* freestanding (111)-oriented monoclinic Hf0.5Zr0.5O2 (P21/c) thin film with a thickness of 8 cation layers, Hf and Zr in alternate planes, with 4 H2O taken up on each face per 49 Å² cell: r2SCAN+rVV10 (remark: not checked against measurements; sensitive to the arrangement of H) mean bond length of OH bound to 2 cations (at the face with the higher vacuum level) 2.15 Å, mean Bader charge of OH bound to 2 cations (at the face with the higher vacuum level) -0.69 e, mean bond length of H2O bound to 1 cation (at the face with the higher vacuum level) 2.41 Å, mean Bader charge of H2O bound to 1 cation (at the face with the higher vacuum level) 0.01 e
* a free-standing (111) film of 5 cation layers cut from polar orthorhombic (Pca21) HfO2, polar axis c, with 5 H2O taken up on each face per 45 Å² cell: r2SCAN+rVV10 (remark: not checked against measurements) mean bond length of OH bound to 2 cations (at the polarization's positive face) 2.17 Å, mean Bader charge of OH bound to 2 cations (at the polarization's positive face) -0.71 e, mean bond length of OH bound to 3 cations (at the polarization's positive face) 2.29 Å, mean Bader charge of OH bound to 3 cations (at the polarization's positive face) -0.71 e, mean Bader charge of H2O bound to no cations (at the polarization's positive face) 0.00 e, mean bond length of H2O bound to 1 cation (at the polarization's positive face) 2.42 Å